{"compound": "monoclinic SiGeN2O", "space_group": "Cc", "system": "+2% uniaxial strain parallel to [100]", "method": "r2SCAN", "calculated minimum direct energy gap [eV]": 4.046}
{"compound": "MoWS4", "system": "2D slab, uniaxial strain of +1% in the sheet plane, transverse to the shortest primitive vector", "method": "PBE", "calculated minimum direct energy gap [eV]": 1.768}
{"compound": "CaCNSb", "space_group": "R3m", "method": "PBE0@PBE", "calculated minimum direct energy gap [eV]": 2.033}
{"compound": "tetragonal ZrHfO4", "space_group": "P-4m2", "method": "GW (G0W0@LDA)", "calculated minimum direct energy gap [eV]": 6.217}
{"compound": "orthorhombic HfZrPbBaO6", "space_group": "Pmmm", "system": "constrained to the BaPbZrTiO6 lattice", "method": "r2SCAN", "calculated minimum direct energy gap [eV]": 4.244}
{"compound": "monoclinic ZnHgBa2O4", "space_group": "P2", "system": "(100) in-plane biaxial strain of +4.5%", "method": "HSE06@PBE", "calculated minimum direct energy gap [eV]": 2.818}
{"compound": "SnMgO2", "space_group": "P4/nmm", "method": "rev-vdW-DF2", "calculated minimum direct energy gap [eV]": 1.793}
{"compound": "La2Mn2O3Se2", "space_group": "I4/mmm", "system": "-1% uniaxial strain along [100]", "method": "LDA", "calculated minimum direct energy gap [eV]": 0.731}